First-principles data

The (010) face of Y2IrSi (space group Amm2) (8.3 Å film) was studied in HSE12 (remark: doubtful: it includes the strain energy of another functional's geometry), where its surface energy γ equals 1.37 J/m^2. The (010) face of calcium dioxide (space group C2/c) (5.3 Å film) was studied in DFT-HSE06, where its surface energy γ equals 1.42 J/m^2. The (101) face of MoSi2-type Au2Al (12.4 Å film) was studied in r2SCAN+SOC, where its surface energy γ equals 1.27 J/m^2. The (110) face of TiNb2CN2 (space group I4/mmm) (4.3 Å film) was studied in DFT-PBEsol, where its surface energy γ equals 1.56 J/m^2. The (11-20) face of Mg2PbF6 (space group P-31m) (10.6 Å film) was studied in DFT-PBEsol, where its surface energy γ equals 0.56 J/m^2. The (001) face of Ti2Rh3 (space group I4/mmm) (14.9 Å film) was studied in DFT-PBEsol, where its surface energy γ equals 1.88 J/m^2. Within SG4, the (001) face of Au2Cu3 (space group Immm) (14.6 Å film) (remark: doubtful: it includes the strain energy of another functional's geometry) is found to have a surface energy γ of 1.22 J/m^2. In experiments on Cu0.6Au0.4 (alloy), the mean surface energy is 0.93 J/m² (1123 K). The (100) face of BeZnSn2As4 (space group I-42m) (5.8 Å film) was studied in DFT-r2SCAN, where its surface energy γ equals 0.85 J/m^2. Within DFT-PBEsol, the (11-20) face of cadmium carbodiimide (space group R-3m) (12.3 Å film) is found to have a surface energy γ of 0.48 J/m^2. Within DFT-PBEsol, the (010) face of Hg3S2Te (space group Cc) (6.5 Å film) is found to have a surface energy γ of 0.22 J/m^2. Within PET-OMat-S (machine-learned potential), the (001) face of CaIr4Si2 (space group P42/mnm) (7.6 Å film) is found to have a surface energy γ of 1.92 J/m^2. Within DFT-PBEsol, the (010) surface of IrSbAs (space group P21/c) (9.5 Å film) is found to have a surface energy γ of 1.39 J/m^2. Within DFT-HSE06, the (10-10) face of Sc6IrSb2 (space group P-62m) (13.2 Å film) (remark: doubtful: it includes the strain energy of another functional's geometry) is found to have a surface energy γ of 0.95 J/m^2. The (110) face of HfPdAgAl (space group F-43m) (11.4 Å film) was studied in PET-OMAD-S (machine-learned potential), where its surface energy γ equals 1.46 J/m^2. The (010) surface of Ba2SrWO6 (space group C2/m) (9.0 Å film) was studied in DFT-PBEsol, where its surface energy γ equals 0.95 J/m^2. The (110) face of orthorhombic platinum monogermanide (7.8 Å film) was studied in WC (remark: doubtful: it includes the strain energy of another functional's geometry), where its surface energy γ equals 1.52 J/m^2. The (001) face of monoclinic magnesium tungsten oxide (4.9 Å film) was studied in LAK (remark: doubtful: it includes the strain energy of another functional's geometry), where its surface energy γ equals 1.04 J/m^2. The (110) surface of CaYPt2 (space group Fm-3m) (9.7 Å film) was studied in DFT-PBEsol, where its surface energy γ equals 1.02 J/m^2. Within r2SCAN+rVV10, the (001) face of bismuth manganese trioxide (space group Pnma) (5.4 Å film) (remark: doubtful: it includes the strain energy of another functional's geometry) is found to have a surface energy γ of 0.78 J/m^2. Within SevenNet-l3i5 (machine-learned potential), the (001) surface of MgCo4Sn6 (space group I-42m) (14.0 Å film) is found to have a surface energy γ of 0.61 J/m^2. Within DFT-HSE06, the (11-20) face of ordered Ba0.5Sr0.25Ca0.25 (space group R3m) (4.2 Å film) (remark: doubtful: it includes the strain energy of another functional's geometry) is found to have a surface energy γ of 0.36 J/m^2. Within DFT-PBEsol, the (100) face of Hf2Te (space group C2/m) (15.1 Å film) is found to have a surface energy γ of 0.93 J/m^2. Within PET-OMAD-S (machine-learned potential), the (110) face of Sc4TiN5 (space group I4/mmm) (8.8 Å film) is found to have a surface energy γ of 1.31 J/m^2. Within r2SCAN+SOC, the (001) face of Sr4Sn2Bi5 (space group P2/m) (9.9 Å film) is found to have a surface energy γ of 0.46 J/m^2. Within MS0, the (10-11) face of Mg2LaAs2 (space group P-3m1) (10.0 Å film) (remark: doubtful: it includes the strain energy of another functional's geometry) is found to have a surface energy γ of 0.99 J/m^2. The (010) face of Ru2CoNiGe4 (space group Cm) (5.6 Å film) was studied in vdW-DF-cx (remark: doubtful: it includes the strain energy of another functional's geometry), where its surface energy γ equals 1.86 J/m^2. Within r2SCAN+rVV10, the (010) face of NbCoB2 (space group Pnma) (6.3 Å film) is found to have a surface energy γ of 3.68 J/m^2. Within r2SCAN+rVV10, the (110) face of RuPtNiAl3 (space group P4mm) (4.3 Å film) (remark: doubtful: it includes the strain energy of another functional's geometry) is found to have a surface energy γ of 2.14 J/m^2. The (110) face of chalcopyrite CuBSe2 (space group I-42d) (9.3 Å film) was studied in DFT (LDA) (remark: doubtful: it includes the strain energy of another functional's geometry), where its surface energy γ equals 0.52 J/m^2. Within DFT-r2SCAN, the (110) face of Cs2TlMnCl6 (space group Fm-3m) (11.2 Å film) is found to have a surface energy γ of 0.19 J/m^2. Within PET-MAD-S 1.6 (machine-learned potential), the (100) face of chromium diphosphide (space group C2/m) (7.1 Å film) is found to have a surface energy γ of 1.56 J/m^2. The (0001) face of Ta5W2 (space group R-3m) (19.5 Å film) was studied in PET-OMAD-S (machine-learned potential), where its surface energy γ equals 3.21 J/m^2.